Simulation summary

| compound | space group | functional | remark | ΔEf [eV per atom] |
|---|---|---|---|---|
| orthorhombic CuC2N3 | Cmcm | MACE-MPA-0+D3(BJ) (machine-learned potential) | doubtful: it relaxed to a cell whose proportions differ from the given one's by over 8% | 0.27 |
| triclinic Ge3Se4O2 | P1 | HSE06 | - | -0.62 |
| Ni5GeAl | P4/mmm | HSE06 | doubtful: it relaxed to a cell whose proportions differ from the given one's by over 8% | -0.18 |
| tetragonal Sr3Ga2Se6 | I4/mmm | PBEsol | - | -1.24 |